DFT results

We ran r²SCAN molecular dynamics on the recoil ejection of H from the surface of clean Si(100)-p(2×2) buckled-dimer surface after addition of 3.4 HCl per nm² (outward normal impulse on the hydrogen atom, bound to 1 surface silicon atom and recessed 0.52 Å from the highest atom, recoil energy 3.722 eV, one trajectory in a 1.18 nm² cell at 0 K) and found that its magnetic moment within the H's atomic spheres (at 2.13 fs) is 0.00 μB, its magnetic moment within the H's atomic spheres (at 4.94 fs) is 0.00 μB, its magnetic moment within the H's atomic spheres (at 9.17 fs) is 0.33 μB and its magnetic moment within the H's atomic spheres (at 15.22 fs) is 0.36 μB.